Within HSE06, Mn5NiO12 [C2/m] is found to have a sizes of the largest moments within atomic spheres (Mn) of 2.69 μB. cubic Mn7NaO12 was studied in HSE06, where its sizes of the largest moments within atomic spheres (Mn) equals 3.40 μB.